Task: estimate the HSE06@PBE result for SnGeO2 [P4/nmm] (ε_biax = +1.5% in the (001) plane).
Answer: theoretical bandgap 1.53 eV

Task: estimate the GGA-PBEsol result for Sn2GeSeTe2 [P-3m1] (ε_biax = +1.6% in the (0001) plane).
Answer: average in-plane stress (tensile positive) 0.827 GPa